Q: What does DFT-LDA give for Zr2Si (dizirconium silicide) in I4/mcm?
A: The mean density of states in a window of roughly ±0.4 eV centred on EF is 0.629 states/eV per atom.

Q: What does DFT (PBEsol) give for neutral Si on the C site (Si_C) in SnSi4C in Imm2 (periodic cell with 30 atoms)?
A: The mean density of states in a window of roughly ±0.4 eV centred on EF is 0.238 states/eV per atom.

Q: What does r2SCAN meta-GGA give for Pt2Ni in I41/amd?
A: The mean density of states in a window of roughly ±0.4 eV centred on EF is 1.125 states/eV per atom, the spin polarization near the Fermi level is -49.20 % and the maximum spin magnetic moment on a single atom is 0.984 μB.

Task: estimate the AM05 result for a Zn-on-In substitution (Zn_In) in ordered MgIn0.5Ga0.5 in P4/mmm (x_Zn = 25%).
Answer: mean density of states in a window of roughly ±0.4 eV centred on EF 0.347 states/eV per atom

Q: What does DFT (PBEsol) give for a Si-on-Zn substitution (Si_Zn) in Ti2ZnN MAX phase (1-in-8 replacement)?
A: The mean density of states in a window of roughly ±0.4 eV centred on EF is 0.492 states/eV per atom.

Task: estimate the r2SCAN meta-GGA result for a neutral O interstitial (O_i) in Ti6PtIn in Pm-3 (periodic cell with 32 atoms).
Answer: mean density of states in a window of roughly ±0.4 eV centred on EF 1.027 states/eV per atom

Task: estimate the WC result for a Lu-on-Ti substitution (Lu_Ti) in AlB2-type titanium diboride (1-in-8 replacement).
Answer: mean density of states in a window of roughly ±0.4 eV centred on EF 0.138 states/eV per atom

Task: estimate the AM05 result for Ba3Nb2S7 in I4/mmm.
Answer: mean density of states in a window of roughly ±0.4 eV centred on EF 0.271 states/eV per atom

Task: estimate the HSE06 hybrid DFT result for neutral Pt on the Ge site (Pt_Ge) (site 1 of 3) in Ca2Pt3AgGe4 in P-4m2 (periodic cell with 30 atoms).
Answer: mean density of states in a window of roughly ±0.4 eV centred on EF 0.385 states/eV per atom

Q: What does r2SCAN+SOC give for a Ta-on-Zr substitution (Ta_Zr) (8-fold site) in Zr5GaSn3 in P63/mcm (1-in-20 replacement)?
A: The mean density of states in a window of roughly ±0.4 eV centred on EF is 0.567 states/eV per atom.

Task: estimate the mBEEF result for Ge substituting for Se (site 2 of 4) in 4Hc-TaSe2 in P63mc (4.17% Ge).
Answer: mean density of states in a window of roughly ±0.4 eV centred on EF 0.641 states/eV per atom

Task: estimate the r2SCAN+SOC result for a neutral Nb-on-Ta antisite (site 1 of 2) in Ta2NbV3N6 in P-6 (36-atom cell).
Answer: mean density of states in a window of roughly ±0.4 eV centred on EF 0.246 states/eV per atom